{"formula": "Cl_i in a-In-Zn-O (In:Zn = 2:1)", "case": "at a site where it rests at charge -1 as a chloride ion, with Cl bonded to Zn at 2.38 Å, Zn at 2.39 Å, In at 2.67 Å, Fermi level at the conduction band minimum, against ½Cl2", "xc": "HISS", "remark": "a learned potential made the glass; not checked against measurements; one site in one model; includes a lasting rearrangement of the glass", "formation energy (charge -1) [eV]": -0.52}
{"formula": "short-circuited W(110)/Pca2_1-Hf0.5Zr0.5O2(001)/W(110) heterostructure", "case": "10 cation layers thick, ordered alloy, bcc W strained to match the film, abrupt interfaces, single domain, polarization referenced to cubic fluorite", "xc": "r²SCAN+rVV10", "remark": "not checked against measurements", "lower principal strain of the electrode to fit the film (positive if tensile) [%]": 0.3, "higher principal strain of the electrode to fit the film (positive if tensile) [%]": 2.1}
{"formula": "the gas-phase dissociation RhH(PF3)2⁺ → Rh(PF3)2 + H⁺", "xc": "ωB97M-V//ωB97X-D3(BJ)", "remark": "not checked against measurements", "dissociation energy at 0 K [eV]": 8.32}
{"formula": "aqueous-phase scission of the tantalum–oxygen bond in TaO(OH)2-OTaO(OH)2 (a molecular model for Ta2O5) by H2O2 (whose oxygen–oxygen bond stays intact)", "case": "explicit solvation by 3 further H2O, 1 mol dm⁻³ etchant, mechanism in which the metal first coordinates the new ligand", "xc": "r²SCAN-D4/SMD//B3LYP-D4", "remark": "this method missed its lab check; the change with temperature is unreliable; the metal has fewer neighbors than in many solids, so may react far more easily than its film; the metal may hold too few waters; ωB97M-V's barriers on metals are below measured ones; forms with a further bridge, which can be much lower, were left out", "log10 of the Eyring rate per bond in s⁻¹ (80 °C, 1 mol/L of etchant)": 4.0}
{"formula": "GaSb (gallium(III) antimonide)", "sg": "F-43m, #216", "case": "Si_Ga at the (111) CTB, rotation twin, q = +1", "xc": "HSE06 on r²SCAN geometries", "remark": "not checked against measurements", "segregation energy (on the site nearest the fault plane, negative if bound, from the side of the polar fault on which the guest's energy is lower) [eV]": -0.003, "segregation energy (on the lowest site near the fault, negative if bound, from the side of the polar fault on which the guest's energy is lower) [eV]": -0.008}
{"formula": "Pt6Si5", "sg": "P21/m, #11", "xc": "r²SCAN+rVV10//rev-vdW-DF2", "remark": "not checked against measurements", "harmonic free energy of formation at 200 °C [eV/atom]": -0.710, "harmonic free energy of formation at 300 °C [eV/atom]": -0.711, "harmonic free energy of formation at 400 °C [eV/atom]": -0.712}
{"formula": "pristine p(2×2)-reconstructed Si(100) with buckled dimers", "case": "C atom (bonded to 3 H and F) of intact adsorbed CH3F, surface coverage 0.85 nm⁻²", "xc": "HSE06 ΔSCF on r²SCAN+rVV10 geometries", "remark": "less sure, as electrons probably drifted into a level that the hole pulls down", "core-level C 1s binding energy (from the vacuum level of the adsorbate-free surface, calibrated to one measured line) [eV]": 292.60}
{"formula": "gaseous Zr(OMe)4(CO)", "xc": "PBE0-D3(BJ)", "shortest Zr-O distance (centre to ligand) [Å]": 1.930, "longest Zr-O distance (centre to ligand) [Å]": 1.940, "Zr-C distance (centre to ligand) [Å]": 2.966, "intrinsic atomic orbital charge on the central Zr [e]": 1.57, "Bader charge on the central Zr [e]": 2.65}